Calculated properties

Formula & Case & Theory & Core-level Ir 4f7/2 binding energy (from the Fermi level, calibrated to one measured line) [eV] & Core-level Ir 4f7/2 binding-energy shift (relative to the substrate's own line) [eV] \\
\hline
p(2×2)-O/Ir(111) (0.25 ML, fcc hollow) & surface Ir atom (bonded to H and 9 Ir; 1.2 Å below the adsorbate-free surface's top heavy atom) beside adsorbed atomic H, at a coverage of 0.98/nm² & RPBE ΔSCF on r²SCAN+rVV10 geometries & 60.41 & -0.40 \\